Calculations on SrRhGa6 in P4/mmm with PET-MAD-S 1.6 (machine-learned potential) yield a C44 of 31.97 GPa, a ν (Hill average) of 0.302, a longitudinal wave speed cL in a polycrystal of 4.182 km s⁻¹, a polycrystalline transverse sound velocity of 2.225 km s⁻¹ and an elastic-constant Debye temperature TD of 277.6 K.

With RS-DDH, we obtain for Ga3PAs2 in P3m1 a calculated minimum direct band gap of 1.381 eV.

With PET-MAD-S 1.6 (machine-learned potential), we obtain for CsRbMg2Sb2 in P4mm, no. 99 a C44 of 9.92 GPa, a ν (Hill average) of 0.227, a longitudinal wave speed cL in a polycrystal of 3.077 km s⁻¹, a polycrystalline transverse sound velocity of 1.829 km s⁻¹ and an elastic-constant Debye temperature TD of 183.9 K.

With r2SCAN, we obtain for BiSbNb2O8 in P-1 an average electron effective mass of 1.73 mₑ.

With PBEsol, we obtain for K2Mg2SbBi in P4mm, no. 99 (remark: doubtful) a hole effective mass mh* harmonically averaged over directions of 0.479 mₑ.

Calculations on Ta9Sn2Pb in C2/m, no. 12 with PBEsol yield a volume of 18 Å³ per atom.

With LDA, we obtain for Sr2PdO4 in Cmmm, no. 65 a formation enthalpy of -2.1 eV per atom.

Calculations on TiCu in Pmma with LDA yield a net magnetization of 0.0 Bohr magnetons per atom.